O adsorbed on monolayer Re on Ru/Os(0001) was studied in PET-MAD (a learned potential), where its O adatom adsorption energy (1/4 ML) equals -4.40 eV, its differential E<sub>ad</sub> of O (θ from 1/4 to 1/2 ML) equals -4.43 eV, its differential adsorption energy of oxygen on going from 1/2 to 1 monolayer equals -3.80 eV and its perpendicular O vibrational frequency at 1/4 ML equals 524 cm-1. O/Os(0001) at +8% strain was studied in HSE06 (VASP), where its O adatom adsorption energy (1/4 ML) equals -3.01 eV, its differential E<sub>ad</sub> of O (θ from 1/4 to 1/2 ML) equals -1.97 eV, its differential adsorption energy of oxygen on going from 1/2 to 1 monolayer equals -0.898 eV and its Φ(1/4 ML) − Φ(clean) equals 0.19 eV. Within PET-MAD (a learned potential), O adsorbed on monolayer Mg on Os/Pt(111) under +9% strain is found to have an O adatom adsorption energy (1/4 ML) of -5.60 eV, a differential E<sub>ad</sub> of O (θ from 1/4 to 1/2 ML) of -5.04 eV, a differential adsorption energy of oxygen on going from 1/2 to 1 monolayer of -4.39 eV and a perpendicular O vibrational frequency at 1/4 ML of 327 cm-1. Within PET-MAD (a learned potential), an oxygen adlayer on W(110) with the second metal layer replaced by Re is found to have an O adatom adsorption energy (1/4 ML) of -5.14 eV, a differential E<sub>ad</sub> of O (θ from 1/4 to 1/2 ML) of -5.11 eV, a differential adsorption energy of oxygen on going from 1/2 to 1 monolayer of -4.66 eV and a perpendicular O vibrational frequency at 1/4 ML of 518 cm-1. oxygen on a monolayer of Pt on Os(0001) at +5% strain was studied in PET-MAD (a learned potential), where its O adatom adsorption energy (1/4 ML) equals -1.95 eV, its differential E<sub>ad</sub> of O (θ from 1/4 to 1/2 ML) equals -1.46 eV, its differential adsorption energy of oxygen on going from 1/2 to 1 monolayer equals -0.531 eV and its perpendicular O vibrational frequency at 1/4 ML equals 363 cm-1. O/Re(0001) at +4.2% strain was studied in PET-MAD (a learned potential), where its O adatom adsorption energy (1/4 ML) equals -5.22 eV, its differential E<sub>ad</sub> of O (θ from 1/4 to 1/2 ML) equals -4.96 eV, its differential adsorption energy of oxygen on going from 1/2 to 1 monolayer equals -4.04 eV and its perpendicular O vibrational frequency at 1/4 ML equals 519 cm-1. oxygen on Ir(111) at +3% strain was studied in BEEF-vdW (Quantum ESPRESSO), where its O adatom adsorption energy (1/4 ML) equals -1.58 eV, its differential E<sub>ad</sub> of O (θ from 1/4 to 1/2 ML) equals -1.34 eV, its differential adsorption energy of oxygen on going from 1/2 to 1 monolayer equals -0.739 eV, its Φ(1/4 ML) − Φ(clean) equals 0.25 eV and its perpendicular O vibrational frequency at 1/4 ML equals 375 cm-1. oxygen on Pt(111) at +4% strain was studied in r2SCAN (our DFT code, four layers), where its O adatom adsorption energy (1/4 ML) equals -1.60 eV, its differential E<sub>ad</sub> of O (θ from 1/4 to 1/2 ML) equals -1.20 eV, its differential adsorption energy of oxygen on going from 1/2 to 1 monolayer equals -0.145 eV and its perpendicular O vibrational frequency at 1/4 ML equals 399 cm-1. Within PET-MAD (a learned potential), an O adlayer on a monolayer Zr film on the Sc(0001) substrate is found to have an O adatom adsorption energy (1/4 ML) of -7.19 eV, a differential E<sub>ad</sub> of O (θ from 1/4 to 1/2 ML) of -6.88 eV, a differential adsorption energy of oxygen on going from 1/2 to 1 monolayer of -6.73 eV and a perpendicular O vibrational frequency at 1/4 ML of 437 cm-1. O* on W(110) was studied in the mean of r2SCAN and BEEF-vdW, where its O adatom adsorption energy (1/4 ML) equals -4.15 eV, its differential E<sub>ad</sub> of O (θ from 1/4 to 1/2 ML) equals -4.08 eV, its differential adsorption energy of oxygen on going from 1/2 to 1 monolayer equals -3.57 eV, its perpendicular O vibrational frequency at 1/4 ML equals 506 cm-1 and its ΔE for exchanging the top two layers in the presence of oxygen equals 0.00 eV atom⁻¹. oxygen on Ru(0001) at +7% strain was studied in PET-MAD (a learned potential), where its O adatom adsorption energy (1/4 ML) equals -4.13 eV, its differential E<sub>ad</sub> of O (θ from 1/4 to 1/2 ML) equals -3.58 eV, its differential adsorption energy of oxygen on going from 1/2 to 1 monolayer equals -2.99 eV and its perpendicular O vibrational frequency at 1/4 ML equals 445 cm-1. O/Cu(111) at +5% strain was studied in PET-MAD (a learned potential), where its O adatom adsorption energy (1/4 ML) equals -2.94 eV, its differential E<sub>ad</sub> of O (θ from 1/4 to 1/2 ML) equals -1.82 eV, its differential adsorption energy of oxygen on going from 1/2 to 1 monolayer equals -0.109 eV and its perpendicular O vibrational frequency at 1/4 ML equals 411 cm-1. Within PET-MAD (a learned potential), oxygen on +1.5%-strained Pt_ML/Re(0001) is found to have an O adatom adsorption energy (1/4 ML) of -1.63 eV, a differential E<sub>ad</sub> of O (θ from 1/4 to 1/2 ML) of -1.02 eV, a differential adsorption energy of oxygen on going from 1/2 to 1 monolayer of 0.104 eV and a perpendicular O vibrational frequency at 1/4 ML of 398 cm-1. Within PET-MAD (a learned potential), oxygen on a monolayer of Pd on Ru(0001) at +3% strain is found to have an O adatom adsorption energy (1/4 ML) of -1.91 eV, a differential E<sub>ad</sub> of O (θ from 1/4 to 1/2 ML) of -1.28 eV, a differential adsorption energy of oxygen on going from 1/2 to 1 monolayer of -0.114 eV and a perpendicular O vibrational frequency at 1/4 ML of 436 cm-1. O/Ag(111) at +6.5% strain was studied in the mean of r2SCAN and BEEF-vdW, where its O adatom adsorption energy (1/4 ML) equals -0.73 eV, its Φ(1/4 ML) − Φ(clean) equals 1.03 eV and its ΔE for exchanging the top two layers in the presence of oxygen equals 0.00 eV atom⁻¹. Within PET-MAD (a learned potential), O* on Zn(0001) is found to have an O adatom adsorption energy (1/4 ML) of -2.69 eV, a differential E<sub>ad</sub> of O (θ from 1/4 to 1/2 ML) of -2.00 eV, a differential adsorption energy of oxygen on going from 1/2 to 1 monolayer of 0.751 eV and a perpendicular O vibrational frequency at 1/4 ML of 412 cm-1.